formula; space group; method; hole mass (at 13° from the normal to the ab plane) [m_e]; hole mass (along b) [m_e]; hole mass (at 13° from a) [m_e]
NaTlS3; Cm; r²SCAN+rVV10; 1.3; 2.6; 5.7